Simulation summary

α-cristobalite SiO₂(101) surface with 4.9 single silanol groups/nm², reaction Sn-O-H* + AlMe3 → Sn-O-AlMe2* + CH4 (next cycle's ligand exchange; following O-H* + SnCl4 → O-SnCl3* + HCl and then O-SnCl3* + H2O → O-SnCl2(OH)* + HCl and then O-SnCl2(OH)* + H2O → O-SnCl(OH)2* + HCl and then O-SnCl(OH)2* + H2O → O-Sn(OH)3* + HCl; the grafted Sn is bonded to one O and one OH of the surface), cell area 1.63 nm² / rev-vdW-DF2//r2SCAN+rVV10 (remark: r2SCAN+rVV10 missed its lab check on barriers; the starting surface has a lower form) / intrinsic activation energy (adsorbed state to transition state) 0.46 eV / energy of the transition state with respect to the infinitely separated reactants -0.76 eV / reverse barrier from the adsorbed products 1.85 eV
OH-covered a-HfO₂ with 6.7 OH sites per nm², reaction O-H* + AlMe2Cl → O-AlMeCl* + CH4 (first ligand exchange), cell area 1.19 nm² / rev-vdW-DF2//r2SCAN+rVV10 (remark: r2SCAN+rVV10 missed its lab check on barriers; one patch of a glass that a learned potential made; other bonds change too) / intrinsic activation energy (adsorbed state to transition state) 0.68 eV / energy of the transition state with respect to the infinitely separated reactants -1.33 eV / reverse barrier from the adsorbed products 1.93 eV
Si(111), with one F on each top Si atom, etch step (*Si)3Si• + PF5(g) → (*Si)3SiF + PF4(g) (the dangling bond taking F from PF5), 1.15 nm² cell / RPBE//r2SCAN+rVV10 (remark: r2SCAN+rVV10 missed its lab check on barriers; semilocal DFT tends to lower or remove radicals' barriers) / barrier height measured from the adsorbed state 1.10 eV / reverse barrier from the adsorbed products 1.54 eV / largest cumulative energy rise from any state to a later one on the reaction and desorption pathway 1.32 eV
fluorinated α-Al₂O₃(0001), θ(F) = 15.3 nm⁻², ligand transfer F* + SnCl4 → Cl* + SnFCl3, which hands Cl to a top Al atom (originally bonded to 3 O and 3 F), 1.37 nm² supercell / rev-vdW-DF2//r2SCAN+rVV10 (remark: r2SCAN+rVV10 missed its lab check on barriers; a lower path may exist; a surface atom is also pulled from its site) / barrier height measured from the adsorbed state 2.46 eV / ETS relative to the separated reactants 2.15 eV / energy barrier of the back reaction from an intermediate 0.23 eV
β-Si3N4(0001) with 6.0 NH2 and 6.0 NH per nm², etch step (*N)2(*NH)SiF + HF(g) + H2O(g) → (*N)2SiF2···*NH2 + H2O(g) (HF adding across the Si-N back bond (to *NH), with H2O as the proton's relay; biaxially strained by +4%), 1.62 nm² cell / HSE06-D3(BJ)//r2SCAN+rVV10 with a ωB97M-V cluster correction (remark: r2SCAN+rVV10 missed its lab check on barriers; the saddle covers only part of the step) / barrier height ΔE‡ above the adsorbed pre-reaction complex 1.49 eV / max(E_later − E_earlier) over all pairs of states on the reaction pathway, desorption included 1.49 eV
OH-terminated anatase TiO₂(001) with 4.7 terminal OH groups per nm², reaction O-H* + TiCp2Me2 → O-Ti(C5H5)2Me* + CH4 (first ligand exchange), 1.28 nm² supercell / rev-vdW-DF2//r2SCAN+rVV10 (remark: r2SCAN+rVV10 missed its lab check on barriers) / ΔE‡ (from the adsorbed state) 0.17 eV / TS energy vs. separated reactants -0.47 eV / reverse barrier from the adsorbed products 1.95 eV / max(Ej − Ei) over all states i and later states j of the reaction path, including the desorbed state 0.18 eV
otherwise clean Ge(111)-2×2 with adatoms, reaction CH3* + H* → CH4(g) (recombinative desorption) at an adatom and the nearest rest atom (Ge-CH3 and Ge-H), 1.66 nm² supercell / rev-vdW-DF2//r2SCAN+rVV10 (remark: r2SCAN+rVV10 missed its lab check on barriers) / activation energy 1.99 eV / reverse barrier from the adsorbed products 2.15 eV
amorphous Si2N2O with 1.7 NH2, 3.4 OH and 3.4 NH per nm², etch step (*NH)2(*O)SiF + HF(g) → (*NH)2SiF2 + *OH (HF breaking the Si-O back bond, with a neighbouring group of the surface as the proton's relay), at the Si that starts bonded to F at 1.59, O at 1.64, N at 1.69 and N at 1.71 Å, whose 1.64 Å bond breaks, 1.18 nm² cell / HSE06-D3(BJ)//r2SCAN+rVV10 (remark: r2SCAN+rVV10 missed its lab check on barriers; its edge-sharing tetrahedra may be unusually reactive; one patch of a glass that a learned potential made; one site of one small amorphous model; the surface is metastable, as it has a lower form) / barrier height ΔE‡ above the adsorbed pre-reaction complex 1.92 eV / ETS (relative to separated reactants) 1.01 eV / reverse barrier 1.62 eV / overall activation barrier ΔE‡ (largest uphill difference between any state and a subsequent one) 1.92 eV
H:3C-SiC(001) (2×1 reconstruction), reaction NH3(g) + H* → NH2* + H2(g) (exchange with a surface group; the two bonds swap partners) at a surface Si atom, 1.52 nm² supercell / ωB97M-V//r2SCAN+rVV10 (remark: not checked against measurements) / ΔE‡ (from the adsorbed state) 1.74 eV / TS energy vs. separated reactants 1.47 eV / reverse barrier from the adsorbed products 1.85 eV / max(Ej − Ei) over all states i and later states j of the reaction path, including the desorbed state 1.74 eV
adsorbate-free GaSb(110), etch step NF3(g) → F (on 1 Ga) + NF2 (on 1 Sb) (NF3 breaking its N-F bond), cell area 1.58 nm² / RPBE//r2SCAN+rVV10 (remark: not checked against measurements) / barrier height ΔE‡ above the adsorbed pre-reaction complex 0.20 eV / ETS (relative to separated reactants) 0.34 eV / reverse barrier 1.93 eV / overall activation barrier ΔE‡ (largest uphill difference between any state and a subsequent one) 0.34 eV